Simulation summary

According to r2SCAN meta-GGA, LaCO (C2/m) has a shear elastic modulus of 27 GPa and an elastic modulus of 74 GPa.
At the r²SCAN+rVV10 level, cubic Hf4Cd2N (Fd-3m) shows a shear elastic modulus of 57 GPa and an elastic modulus of 150 GPa.
According to r²SCAN+rVV10, orthorhombic KBaVO4 (Pnma) has a shear elastic modulus of 20 GPa and an elastic modulus of 54 GPa.
According to r2SCAN meta-GGA, SrPd3O6 (Cmmm) has a shear elastic modulus of 64 GPa and an elastic modulus of 170 GPa.
At the r2SCAN meta-GGA level, FeCoGe4 (Cmmm) shows a shear elastic modulus of 62 GPa and an elastic modulus of 157 GPa.
At the r2SCAN meta-GGA level, FeNiAs4 (P21/c) shows a shear elastic modulus of 83 GPa and an elastic modulus of 202 GPa.
According to r2SCAN meta-GGA, hexagonal Li2Mg6Cu (P-62m) has a shear elastic modulus of 21 GPa and an elastic modulus of 54 GPa.
According to r2SCAN meta-GGA, hexagonal Nb2RhGa3 (P6_3/mmc) has a shear elastic modulus of 90 GPa and an elastic modulus of 232 GPa.
At the r2SCAN meta-GGA level, LuYO3 (P63/mmc) shows a shear elastic modulus of 67 GPa and an elastic modulus of 176 GPa.
According to r²SCAN+rVV10, tetragonal SrMg4Ag2 (P4_2/mnm) has a shear elastic modulus of 21 GPa and an elastic modulus of 54 GPa.
At the r²SCAN+U level, inverse trirutile Mn2TeO6 (P4_2/mnm) shows a shear elastic modulus of 74 GPa and an elastic modulus of 195 GPa.
According to r2SCAN meta-GGA, rhombohedral Ta2Be17 (R-3m) has a shear elastic modulus of 169 GPa and an elastic modulus of 367 GPa. When it is measured, the Young's modulus is 310 GPa (266 K).
According to DFT (PBEsol), cubic Sc16GaGe7Se32 (P-43m) has a shear elastic modulus of 10 GPa and an elastic modulus of 29 GPa.
At the r2SCAN meta-GGA level, Nb2CAs MAX phase shows a shear elastic modulus of 130 GPa and an elastic modulus of 325 GPa.
At the r2SCAN meta-GGA level, monoclinic Mn3Ga2Al2 (C2/m) shows a shear elastic modulus of 71 GPa and an elastic modulus of 172 GPa.
According to r2SCAN meta-GGA, orthorhombic Sc2Pt3Si5 (Ibam) has a shear elastic modulus of 50 GPa and an elastic modulus of 137 GPa.